SbP (antimony monophosphide), sheet, +3% biaxial strain in its plane / r2SCAN+D3(BJ) (remark: doubtful) / electron affinity: 4.18 eV
cubic potassium lanthanum titanium oxide (KLaTi2O6) [Fm-3m] / MACE-MPA-0 (machine-learned potential) (remark: without LO-TO splitting) / highest zone-center phonon: 826 cm⁻¹
monoclinic BiSbTe3 [P2_1/m] / MACE-MPA-0+D3(BJ) (machine-learned potential) / volume: 32.8 Å³ per atom
cubic KNbCl6 (potassium hexachloroniobate(V)) [F-43m], +0.8% biaxial strain in the (001) plane / DFT (LDA) / energy relative to the unstrained cell: 0.204 meV/atom / mean in-plane stress, positive in tension: 0.141 GPa
triclinic ScInTiSiO7 [P1] / DFT-PBEsol / density: 4.182 g/cm³ / mean distance to the nearest neighbour: 1.784 Å / lattice constant a: 4.972 Å / lattice constant b: 5.446 Å / lattice constant c: 5.451 Å / mean distance from the Ti site to its 4 nearest neighbours: 1.825 Å
HgZn2SeTe2 [P3m1] / Stillinger-Weber (force field) / elastic constant C44: 19.58 GPa / Poisson's ratio (Hill average): 0.328 / longitudinal speed of sound in a polycrystal: 3.501 km/s / transverse speed of sound in a polycrystal: 1.771 km/s / elastic Debye temperature: 194.0 K
tetragonal tin tungsten oxide (SnWO5) [I4mm] / DFT-HSE06 / calculated smallest direct gap: 4.032 eV
tantalum niobium molybdenum selenide (TaNbMo2Se8), sheet, +1.5% uniaxial strain in its plane, at right angles to a shortest lattice vector, other dimensions held / SevenNet-l3i5 (machine-learned potential) / energy relative to the unstrained cell: 1.858 meV/atom / uniaxial stress, positive in tension: 1.171 N/m
Nb4CrN5 [C2/m] / DFT-PBE / volume: 10.5 Å³ per atom
monoclinic magnesium cadmium zinc oxide (MgCd2ZnO4) [Pm] / MACE-MPA-0 (machine-learned potential) / shear modulus (Hill average): 27.88 GPa / Young's modulus (Hill average): 76.69 GPa / Poisson's ratio (Hill average): 0.375 / longitudinal speed of sound in a polycrystal: 5.075 km/s / transverse speed of sound in a polycrystal: 2.267 km/s / elastic Debye temperature: 312.4 K
orthorhombic ZrSn2GeO8 [Cmm2] / SevenNet-0 (machine-learned potential) / lowest optical phonon at the zone centre (negative if imaginary): 109.6 cm⁻¹
trigonal Ta4MoN4Cl4 [P3m1] / DFT-PBE (remark: doubtful: it includes the strain energy of another functional's geometry) / formation energy: -0.45 eV per atom